DFT results

## monoclinic MnS4Ti in P2/m, #10
r2SCAN+rVV10 results
remark: has imaginary modes
largest imaginary phonon frequency: -76 1/cm

## layered perovskite strontium pyroniobate in Cmc21, #36
DFT-r2SCAN results
remark: has imaginary modes
largest imaginary phonon frequency: -53 1/cm
maximum phonon frequency: 878 1/cm
highest Γ-point LO phonon wavenumber: 868 1/cm